monoclinic Al3 In1 N3 P1 [Pm] was studied in SevenNet-0 (machine-learned potential), where its lowest optical phonon frequency at Γ (imaginary shown as negative) equals 92.13 cm-1.
Within GAM, trigonal C1 Ge4 Si1 [P3m1] is found to have a volume per atom of 19.9 Å³ per atom.
Within HSE, Ba2FeTaO6 [Fm-3m] (remark: not the ground state) is found to have a volume per atom of 13.3 Å³ per atom.
cubic lithium strontium iridium hydride LiSrIrH6 [F-43m] was studied in DFT-LDA, where its volume per atom equals 10.2 Å³ per atom.
triclinic Al1 Cl7 Se1 [P1] (at 4 GPa) was studied in mBJ, where its calculated minimum direct band gap equals 3.576 eV.
rhombohedral Ge1 Se6 Sn2 [R-3] was studied in SevenNet-l3i5 (machine-learned potential) (remark: doubtful: it includes the strain energy of another functional's geometry), where its enthalpy of formation equals -0.26 eV/atom.
KICl2 [P63/mmc] was studied in GGA-PBEsol, where its average high-frequency dielectric constant equals 2.718, its isotropically averaged refractive index n(λ → ∞) equals 1.649 and its birefringence (ne − no) equals 0.500.
cubic cobalt palladium nitride Co3PdN [Pm-3m] was studied in BEEF-vdW, where its magnetization M equals 1.05 μB/atom.
Within GGA-PBEsol, tetragonal As2 Ba2 Mn1 O2 Zn2 [I4/mmm] (+1% biaxial strain in the (001) plane, other dimensions held) is found to have a magnetization M of 0.53 μB/atom.
Within LAK, tetragonal Hf3Pd intermetallic [P4/mmm] is found to have a mean density of states in a window of roughly ±0.2 eV centred on EF of 1.090 states/eV per atom and a mean Fermi velocity ⟨vF⟩ of 2.624 10⁵ m/s.
tetragonal Sr2BaAl intermetallic [P4mm] was studied in DFT-LDA, where its mean density of states in a window of roughly ±0.2 eV centred on EF equals 0.961 states/eV per atom and its mean Fermi velocity ⟨vF⟩ equals 2.657 10⁵ m/s.
NbPdPt [I4mm] was studied in AM05 (remark: doubtful: it includes the strain energy of another functional's geometry), where its enthalpy of formation equals -0.55 eV/atom.
Within r²SCAN+rVV10, hexagonal titanium platinum germanide TiPtGe [P63mc] is found to have a mean density of states in a window of roughly ±0.2 eV centred on EF of 0.308 states/eV per atom.
Within HSEsol, tetragonal zirconium nickel silicide Zr4NiSi [I422] is found to have a calculated energy gap of 0.00 eV.
trigonal O6 Si2 Ti1 [P-31m] was studied in HSE, where its calculated energy gap equals 3.82 eV.
Within HSE, rhombohedral strontium tin oxide [R-3c] is found to have a theoretical density of 6.398 g/cm³, a mean NN distance of 2.144 Å, a cell parameter a of 5.738 Å, a lattice parameter c of 13.89 Å and a mean distance between the tin site and the 6 closest atoms of 2.051 Å. As measured, SrSnO3 (perovskite, Pnma) has a density of 6.434 g/cm³ (from unit-cell volume).